First-principles data

1. the gas-phase ion-pair formation e⁻ + AsF2Br → AsF2⁺ + Br⁻ + e⁻: PBE0-D3(BJ)//ωB97X-D3(BJ) (remark: not checked against measurements) reaction threshold energy from thermochemistry at 0 K 8.78 eV